Formula, Space group, Method, Result
ZrSnS4, Pmn21, r2SCAN+rVV10, electron mass parallel to the b-axis 0.27 m₀; a-axis electron effective mass 0.52 m₀; effective mass of electrons along the crystallographic c axis 21 m₀
Zn3In2O6, R3m, r2SCAN shifted to the HSE06 gap, refractive index at 589 nm (E ⊥ c) 2.11; c-axis refractive index at 589 nm 2.08